Calculated properties

alpha-quartz GeO2 (P3_121), CB electrons by PBEsol on HSE06 bands → 300 K effective mass for conductivity in the a direction 0.44 m₀, transport effective mass in the c direction at 300 K 0.40 m₀
alpha-B, hole carriers by PBEsol on HSE06 bands (remark: Along at least one direction, the mobility isn't converged; The power factor isn't converged with the carriers' mesh of wavevectors) → 300 K effective mass for conductivity in the a direction 0.20 m₀, transport effective mass in the c direction at 300 K 2.2 m₀
ilmenite-type ZnTiO3 (R-3), holes by PBEsol on HSE06 bands (remark: Along at least one direction, the mobility isn't converged; The power factor isn't converged with the carriers' mesh of wavevectors) → 300 K effective mass for conductivity in the a direction 1.7 m₀, transport effective mass in the c direction at 300 K 1.6 m₀
3R-InCuO2, hole carriers by PBEsol on HSE06 bands (remark: The power factor isn't converged with the carriers' mesh of wavevectors) → 300 K effective mass for conductivity in the a direction 1.7 m₀, transport effective mass in the c direction at 300 K 10 m₀
InSiTe3 (P-31m), hole carriers by PBEsol on HSE06 bands + SOC → 300 K effective mass for conductivity in the a direction 0.22 m₀, transport effective mass in the c direction at 300 K 1.3 m₀
GaN, CB electrons by PBEsol on HSE06 bands → 300 K effective mass for conductivity in the a direction 0.22 m₀, transport effective mass in the c direction at 300 K 0.20 m₀
delafossite AlAgO2 (R-3m), CB electrons by PBEsol on HSE06 bands → 300 K effective mass for conductivity in the a direction 1.1 m₀, transport effective mass in the c direction at 300 K 0.27 m₀
chalcopyrite-type ZnSiP2, hole carriers by PBEsol on HSE06 bands + SOC (remark: The power factor isn't converged with the carriers' mesh of wavevectors) → 300 K effective mass for conductivity in the a direction 0.54 m₀, transport effective mass in the c direction at 300 K 0.44 m₀
HfSiO4 (I4_1/amd), CB electrons by PBEsol on HSE06 bands → 300 K effective mass for conductivity in the a direction 1.5 m₀, transport effective mass in the c direction at 300 K 12 m₀
Ga2Te5 (I4/m), hole carriers by PBEsol on HSE06 bands + SOC (remark: The mobility isn't shown to be converged with the carriers' mesh of wavevectors) → 300 K effective mass for conductivity in the a direction 0.34 m₀, transport effective mass in the c direction at 300 K 1.9 m₀
ZnMgO2 (Pmc2_1), hole carriers by PBEsol on HSE06 bands + SOC → 300 K effective mass for conductivity in the a direction 1.6 m₀, transport effective mass along the b axis at 300 K 14 m₀, transport effective mass in the c direction at 300 K 3.5 m₀
hexagonal GaTe (P63/mmc), electrons by PBEsol on HSE06 bands + SOC → 300 K effective mass for conductivity in the a direction 0.27 m₀, transport effective mass in the c direction at 300 K 0.31 m₀
ScRhF6 (R-3), electrons by PBEsol on HSE06 bands (remark: The power factor isn't converged with the carriers' mesh of wavevectors; At their thermal speed the carriers would travel less than 0.5 nm between collisions, so transport in bands, which the calculation assumes, doesn't hold) → 300 K effective mass for conductivity in the a direction 1.9 m₀, transport effective mass in the c direction at 300 K 1.6 m₀
zircon VScO4, CB electrons by PBEsol on HSE06 bands → 300 K effective mass for conductivity in the a direction 1.3 m₀, transport effective mass in the c direction at 300 K 0.87 m₀
wurtzite ZnS, hole carriers by PBEsol on HSE06 bands + SOC → 300 K effective mass for conductivity in the a direction 1.0 m₀, transport effective mass in the c direction at 300 K 1.5 m₀
chalcopyrite-type CuPN2, CB electrons by PBEsol on HSE06 bands + SOC → 300 K effective mass for conductivity in the a direction 0.35 m₀, transport effective mass in the c direction at 300 K 0.51 m₀
chalcopyrite CuGaS2 (I-42d), electrons by PBEsol on HSE06 bands → 300 K effective mass for conductivity in the a direction 0.21 m₀, transport effective mass in the c direction at 300 K 0.20 m₀
chalcopyrite CdSiAs2, CB electrons by PBEsol on HSE06 bands → 300 K effective mass for conductivity in the a direction 0.098 m₀, transport effective mass in the c direction at 300 K 0.082 m₀
chalcopyrite CuBSe2, CB electrons by PBEsol on HSE06 bands + SOC → 300 K effective mass for conductivity in the a direction 0.35 m₀, transport effective mass in the c direction at 300 K 0.63 m₀
2H delafossite AlCuO2, CB electrons by PBEsol on HSE06 bands → 300 K effective mass for conductivity in the a direction 1.2 m₀, transport effective mass in the c direction at 300 K 0.39 m₀
moissanite-6H (SiC), CB electrons by PBEsol on HSE06 bands → 300 K effective mass for conductivity in the a direction 0.36 m₀, transport effective mass in the c direction at 300 K 3.4 m₀
stibnite Sb2S3 (Pnma), hole carriers by PBEsol on HSE06 bands + SOC → 300 K effective mass for conductivity in the a direction 1.3 m₀, transport effective mass along the b axis at 300 K 0.52 m₀, transport effective mass in the c direction at 300 K 0.80 m₀
GaInN2 (Pmc2_1), CB electrons by PBEsol on HSE06 bands → 300 K effective mass for conductivity in the a direction 0.14 m₀, transport effective mass along the b axis at 300 K 0.15 m₀, transport effective mass in the c direction at 300 K 0.14 m₀
AgAlTe2 (I-42d), holes by PBEsol on HSE06 bands + SOC → 300 K effective mass for conductivity in the a direction 0.65 m₀, transport effective mass in the c direction at 300 K 0.37 m₀